Computed values

HSE gives molybdenum mononitride (MoN) in P6$_3$/mmc (ε = +1% along [0001], all other strain components zero) a frequency of the lowest Γ-point optical mode (negative values denote imaginary frequencies) of 118.3 1/cm.

HSE predicts that Al$_3$Co$_4$La in R$\bar{3}$m (keeping the LaPt$_4$Al$_3$ lattice) has a frequency of the lowest Γ-point optical mode (negative values denote imaginary frequencies) of -32.48 1/cm.

r²SCAN+D3(BJ) predicts that Ga$_3$Sr$_3$Ge$_2$SbO$_{14}$ in P321 (+3% biaxial strain parallel to (0001)) has a frequency of the lowest Γ-point optical mode (negative values denote imaginary frequencies) of 39.87 1/cm, a direction-averaged optical dielectric constant of 3.231, a directionally averaged long-wavelength refractive index of 1.798 and a Δn (n$_e$ − n$_o$) of -0.001.

MACE-MPA-0+D3(BJ) (machine-learned potential) predicts that LaK$_2$RbBr$_6$ in R3 has a frequency of the lowest Γ-point optical mode (negative values denote imaginary frequencies) of 34.52 1/cm.

r²SCAN predicts that Cu$_4$Pd in I4/m (uniaxially strained by +1.5% along [001]) has a frequency of the lowest Γ-point optical mode (negative values denote imaginary frequencies) of 144.6 1/cm.

PET-MAD-S 1.6 (machine-learned potential) predicts that Pd$_3$CuW$_2$ in Pmm2 (keeping the W$_2$PtPd$_3$ lattice) has a frequency of the lowest Γ-point optical mode (negative values denote imaginary frequencies) of 58.56 1/cm.

MACE-MPA-0 (machine-learned potential) gives AlIn$_5$As$_2$Sb$_4$ in P3m1 (+2% biaxial strain parallel to (0001)) a frequency of the lowest Γ-point optical mode (negative values denote imaginary frequencies) of 22.54 1/cm.

rVV10 predicts that GaHgBr$_4$ in P$\bar{1}$ (under 4.5 GPa pressure) has a frequency of the lowest Γ-point optical mode (negative values denote imaginary frequencies) of 24.86 1/cm.

r²SCAN+D3(BJ) predicts that KClF6 in R-3 has a frequency of the lowest Γ-point optical mode (negative values denote imaginary frequencies) of 73.69 1/cm, a direction-averaged optical dielectric constant of 2.515, a directionally averaged long-wavelength refractive index of 1.586 and a Δn (n$_e$ − n$_o$) of 0.034.

PET-OMat-S (machine-learned potential) gives CdGaAsSe in R3m a frequency of the lowest Γ-point optical mode (negative values denote imaginary frequencies) of 43.13 1/cm.

r²SCAN gives GaRh$_2$Mn in Fm$\bar{3}$m (uniaxially strained by +1.5% along [001]) a frequency of the lowest Γ-point optical mode (negative values denote imaginary frequencies) of 179.7 1/cm.

HSE gives CuGePS in R3m (+2.25% shear, axes [1$\bar{1}$00] and [11$\bar{2}$0]) a frequency of the lowest Γ-point optical mode (negative values denote imaginary frequencies) of 76.41 1/cm.

r²SCAN predicts that ThAg$_2$K$_2$S$_4$ in C2/m has a frequency of the lowest Γ-point optical mode (negative values denote imaginary frequencies) of 56.97 1/cm.

GGA-PBEsol predicts that AuMnSc$_2$C in P4/mmm (under 4 GPa pressure) (remark: not the ground state) has a frequency of the lowest Γ-point optical mode (negative values denote imaginary frequencies) of 100.5 1/cm.

GGA-PBEsol gives Ag$_5$Co in Cmmm (remark: not the ground state) a frequency of the lowest Γ-point optical mode (negative values denote imaginary frequencies) of 103.6 1/cm.

SevenNet-l3i5 (machine-learned potential) gives SnCuLaS$_3$ in P2$_1$/m (remark: doubtful: it relaxed to a cell whose proportions differ from the given one's by over 8%) a frequency of the lowest Γ-point optical mode (negative values denote imaginary frequencies) of 37.08 1/cm.

GGA-PBEsol gives TiW2Nb3C3 in R3 a frequency of the lowest Γ-point optical mode (negative values denote imaginary frequencies) of 143.8 1/cm, a phonon contribution to the basal-plane electrical resistivity at 300 K of 25.08 μΩ-cm, a c-axis resistivity due to electron-phonon scattering at 300 K of 22.61 μΩ-cm, a total EPC strength λ of 0.303 and an electron mean free path λ (300 K) of 7.576 nm.

GGA-PBEsol predicts that Al$_5$NbTi$_2$ in Pmmm has a frequency of the lowest Γ-point optical mode (negative values denote imaginary frequencies) of 160.6 1/cm, a total EPC strength λ of 0.239 and an electron mean free path λ (300 K) of 10.42 nm.

r²SCAN predicts that Pb$_6$S$_3$Se$_2$Te in P3m1 has a frequency of the lowest Γ-point optical mode (negative values denote imaginary frequencies) of 19.94 1/cm.

r²SCAN gives Cu5Au in C2/m (on the lattice of Cu5In) a frequency of the lowest Γ-point optical mode (negative values denote imaginary frequencies) of 82.19 1/cm.

MACE-MPA-0 (machine-learned potential) predicts that Ir$_3$Ti$_5$ in P4/mmm has a frequency of the lowest Γ-point optical mode (negative values denote imaginary frequencies) of 62.21 1/cm.

GGA-PBEsol predicts that Ga$_2$PtRhTi$_2$ in P$\bar{6}$m2 has a frequency of the lowest Γ-point optical mode (negative values denote imaginary frequencies) of 41.67 1/cm.

GGA-PBEsol gives barium orthothiophosphate (Ba$_3$P$_2$S$_8$) in R$\bar{3}$m a frequency of the lowest Γ-point optical mode (negative values denote imaginary frequencies) of -40.46 1/cm, a direction-averaged optical dielectric constant of 5.994, a directionally averaged long-wavelength refractive index of 2.448 and a Δn (n$_e$ − n$_o$) of -0.125.

PET-OMat-S (machine-learned potential) gives RhBaGeSi$_2$ in I4mm a frequency of the lowest Γ-point optical mode (negative values denote imaginary frequencies) of 109.5 1/cm.